At the r²SCAN level, Mn$_2$Se$_3$ in P$\bar{3}$m1 shows a ΔE$_f$ of -0.7 eV/atom.
At the r²SCAN+U level, F$_4$FeNa in R$\bar{3}$ shows a ΔE$_f$ of -2.8 eV/atom.
At the PBE level, VMnSi4 in P4/mmm (no spin) shows a K$_0$ of 184 GPa.
According to r²SCAN, C$_2$GdRu$_6$U in Fm$\bar{3}$m has a magnetization M of 0.8 μB/atom.
At the r²SCAN level, CrCsCu$_2$Se$_4$ in Ama2 shows a ΔE$_f$ of -0.7 eV/atom.
At the PBEsol level, AsBiY$_2$ in R$\bar{3}$m (compare: mixture) shows a volume calculated with the PBEsol functional of 26.83 Å3/atom and an E$_f$ (PBEsol) of -1.259 eV/atom.
According to r²SCAN+rVV10, AlRbSi in P6$_3$/mmc has a magnetization M of 0.0 μB/atom.
According to r²SCAN+rVV10, Ba$_2$BiTe in I4$_1$/amd has a ΔE$_f$ of -1.4 eV/atom.